DFT results

4H-SiC [P63mc], Al on Si's site next to vanadium (V, which isn't a vacancy) on Si's site, in its lowest form at each charge | HSE06 (remark: not checked against measurements) | lowest principal elastic dipole moment at charge 0 (positive sign: defect expands the lattice): 4.4 eV | median of the three elastic dipole tensor eigenvalues for the defect with charge 0 (positive when the crystal tends to expand): 9.0 eV | elastic dipole tensor, max. principal value (q = 0, > 0 for expansion): 9.6 eV
alpha-aluminum oxide, complex formed by a hydrogen interstitial defect and zirconium replacing aluminum, most stable geometry for each charge state | HSE06 (remark: the pair may not be bound; not checked against measurements) | lowest principal value of the elastic dipole tensor for q = +2, EF = E_VBM (positive = expansive): 14.0 eV | second-largest principal value of the elastic dipole tensor Pij at q = +2 with the Fermi level at the valence band edge (positive sign for expansion): 21.7 eV | maximum eigenvalue of the elastic dipole tensor Pij for q = +2 and EF = E_VBM (positive = expansive): 43.0 eV